DFT results

## Sc3CoAg2 (space group P4/mmm, No. 123)
DFT-LDA results
near-Fermi-level density of states (DOS, window half-width ≈ 0.2 eV): 0.917 states/eV per atom
largest atomic spin magnetic moment: 0.000 μ_B

## VMoNbS6 (space group Cm, No. 8)
rev-vdW-DF2 results
near-Fermi-level density of states (DOS, window half-width ≈ 0.2 eV): 0.424 states/eV per atom

## Zr2WAl2 (space group P4/mbm), on the lattice of Zr2WSi2
hybrid DFT (HSE06) results
near-Fermi-level density of states (DOS, window half-width ≈ 0.2 eV): 0.493 states/eV per atom

## ordered In0.5Al1.5NAs (space group Cmm2, No. 35), constrained to the InGa3N2As2 lattice
hybrid DFT (HSE06) results
near-Fermi-level density of states (DOS, window half-width ≈ 0.2 eV): 0.100 states/eV per atom

## MoCu3Co2 (space group P-6m2, No. 187), constrained to the MoRu3Co2 lattice
mBEEF results
near-Fermi-level density of states (DOS, window half-width ≈ 0.2 eV): 0.662 states/eV per atom
degree of spin polarisation around EF: -33.04 %
largest atomic spin magnetic moment: 1.956 μ_B

## TaPt2Al5 (space group I4/mmm, No. 139)
DFT (PBEsol) results
near-Fermi-level density of states (DOS, window half-width ≈ 0.2 eV): 0.297 states/eV per atom
Hill-averaged shear modulus GH: 75.88 GPa
E_Hill: 194.8 GPa
elastic modulus C11: 245.3 GPa
elastic modulus C12: 107.5 GPa
elastic modulus C13: 117.6 GPa

## LaTi2B2 (space group I4/mmm, No. 139)
WC+SOC results
near-Fermi-level density of states (DOS, window half-width ≈ 0.2 eV): 0.766 states/eV per atom

## Pd6Se (space group R-3m, No. 166)
DFT (PBEsol) results
remark: doubtful: the average over energy may be far from the value at the Fermi level itself, and can even change the other way
near-Fermi-level density of states (DOS, window half-width ≈ 0.2 eV): 0.782 states/eV per atom